Computed values

Formula & Space group & System & Theory & Remark & Result \\
\hline
AlB$_{2}$N$_{3}$ & Imm2, orthorhombic & +2% (010) biaxial strain & PET-MAD-S 1.6+D3(BJ) (machine-learned potential) & - & total energy per atom referenced to zero strain 12.76 meV per atom; mean biaxial stress (tension positive) 13.59 GPa \\
cubic InN & - & -0.8% (001) biaxial strain & optB88-vdW & - & total energy per atom referenced to zero strain 0.886 meV per atom; mean biaxial stress (tension positive) -1.042 GPa \\
Al$_{4}$Se$_{3}$S$_{3}$ & Cm, monoclinic & -1% [001] uniaxial strain & r2SCAN+D3(BJ) & - & total energy per atom referenced to zero strain 0.725 meV per atom; stress along the uniaxial loading direction (positive for tension) -1.101 GPa \\
2H-WTe$_{2}$ & - & -0.8% [0001] uniaxial strain & vdW-DF-cx & - & total energy per atom referenced to zero strain 0.157 meV per atom; stress along the uniaxial loading direction (positive for tension) -0.334 GPa \\
A15 SnNb$_{3}$ & Pm-3n, cubic & +2% [111] uniaxial strain & MACE-MPA-0 (machine-learned potential) & - & total energy per atom referenced to zero strain 4.071 meV per atom; stress along the uniaxial loading direction (positive for tension) 3.468 GPa \\
Al$_{5}$As$_{2}$Sb$_{3}$ & I-4m2, tetragonal & +1% (001) biaxial strain & PET-OMAD-S+D3(BJ) (machine-learned potential) & - & total energy per atom referenced to zero strain 1.326 meV per atom; mean biaxial stress (tension positive) 0.820 GPa \\
SnZnKRb & P2$_{1}$/m, monoclinic & +3.6% (001) biaxial strain & CHGNet 0.3.0+D3(BJ) (machine-learned potential) & doubtful: it relaxed to a cell whose proportions differ from the given one's by over 8% & total energy per atom referenced to zero strain 1.579 meV per atom; mean biaxial stress (tension positive) 0.187 GPa \\
Ti2PtNiGe2 & R3m & +2% uniaxial strain along [0001], other dimensions held & DFT (PBEsol) & - & total energy per atom referenced to zero strain 5.488 meV per atom; stress along the uniaxial loading direction (positive for tension) 5.400 GPa \\
B$_{6}$P$_{2}$AsSb$_{3}$ & P3m1, trigonal & -2.4% (10-10) biaxial strain & DFT (r2SCAN) & - & total energy per atom referenced to zero strain 18.97 meV per atom; mean biaxial stress (tension positive) -8.633 GPa \\
fcc Ag & - & +2% [110] uniaxial strain & PET-MAD-S 1.6 (machine-learned potential) & - & total energy per atom referenced to zero strain 1.621 meV per atom; stress along the uniaxial loading direction (positive for tension) 1.408 GPa \\
MgCN$_{2}$ & R-3m, rhombohedral & (11-20) plane strained biaxially by +2%, remaining dimensions unchanged & DFT (r2SCAN) & - & total energy per atom referenced to zero strain 8.280 meV per atom; mean biaxial stress (tension positive) 6.263 GPa \\
GaBP2 & R3m & +2% biaxial strain in the (0001) plane & optPBE-vdW & - & total energy per atom referenced to zero strain 8.669 meV per atom; mean biaxial stress (tension positive) 4.147 GPa \\
tetragonal SrHfO3 & I4/mcm & +3% biaxial strain in the (001) plane, other dimensions held & optB88-vdW & - & total energy per atom referenced to zero strain 24.80 meV per atom; mean biaxial stress (tension positive) 9.397 GPa \\
Zn$_{3}$Hg$_{4}$Se$_{2}$Te$_{5}$ & R3m, rhombohedral & +0.8% (11-20) biaxial strain & DFT (r2SCAN) & - & total energy per atom referenced to zero strain 0.913 meV per atom; mean biaxial stress (tension positive) 0.610 GPa \\
MgAgAs-type PtTiGe & - & -0.75% [110] uniaxial strain & PET-OMAD-S (machine-learned potential) & - & total energy per atom referenced to zero strain 0.470 meV per atom; stress along the uniaxial loading direction (positive for tension) -1.188 GPa \\
RbPbTlBr6 & P312 & +1.5% biaxial strain in the (11-20) plane & r2SCAN+rVV10 & - & total energy per atom referenced to zero strain 0.472 meV per atom; mean biaxial stress (tension positive) 0.129 GPa \\
alpha-Ga$_{2}$O$_{3}$ & - & +2% (10-10) biaxial strain & DFT (r2SCAN) & - & total energy per atom referenced to zero strain 9.031 meV per atom; mean biaxial stress (tension positive) 7.537 GPa \\
RuAsTe & P2$_{1}$/c, monoclinic & [100], [010] shear strain component = +1.8% & DFT (PBEsol) & - & total energy per atom referenced to zero strain 2.067 meV per atom; shear stress 1.890 GPa \\
Hg$_{3}$Cd$_{5}$S$_{8}$ & P3m1, trigonal & -3% (0001) biaxial strain & DFT (PBEsol) & - & total energy per atom referenced to zero strain 13.41 meV per atom; mean biaxial stress (tension positive) -2.865 GPa \\
SnBi$_{2}$CaO$_{6}$ & R3, rhombohedral & +0.5% [11-20] uniaxial strain & MACE-MPA-0 (machine-learned potential) & - & total energy per atom referenced to zero strain 0.054 meV per atom; stress along the uniaxial loading direction (positive for tension) 0.220 GPa \\
wolframite-type VInO$_{4}$ & - & +1.5% (001) biaxial strain & MACE-MPA-0 (machine-learned potential) & - & total energy per atom referenced to zero strain 3.675 meV per atom; mean biaxial stress (tension positive) 3.299 GPa \\
BaPb3S4 & Cmmm & -0.8% uniaxial strain along [010] & DFT (PBEsol) & - & total energy per atom referenced to zero strain 0.744 meV per atom; stress along the uniaxial loading direction (positive for tension) -1.115 GPa \\
MoZnN$_{2}$ & P6$_{3}$/mmc, hexagonal & -0.75% (10-10) biaxial strain & AM05 & - & total energy per atom referenced to zero strain 1.976 meV per atom; mean biaxial stress (tension positive) -4.155 GPa \\
In2AlP2As & P3m1 & -4.5% biaxial strain in the (0001) plane, other dimensions held & GFN1-xTB (tight binding) & - & total energy per atom referenced to zero strain 54.76 meV per atom; mean biaxial stress (tension positive) -8.817 GPa \\